Calculated properties

Formula & System & Functional & Remark & net charge on In from ground-state IAO population analysis [e] \\
\hline
a-HfO2/a-In3GaZn2O8 stack & In atom (bonded to 5 O at 2.05 to 2.32 Å and 1 H at 2.13 Å; bonded to the added H; 3.3 Å into the amorphous In3GaZn2O8 from the interface) at an O vacancy with added 2 H (charge +2; 1.3 Å into the amorphous In3GaZn2O8 from the interface) in a stack & HSE06 hybrid DFT & one small model of the interface & 1.16 \\
amorphous Al2O3 on the (001) surface of bixbyite In2O3 & In atom (bonded to 5 O at 2.14 to 2.33 Å and 1 In at 2.88 Å; 3.9 Å from the defect's centre; 1.3 Å into the bixbyite In2O3 from the interface) at an O vacancy with 2 N in place of 2 O beside it (charge +4; 0.9 Å into the amorphous Al2O3 from the interface) in a stack & HSE06 hybrid DFT & one small model of the interface; includes a wider rearrangement of the stack; atoms move off their sites & 1.03 \\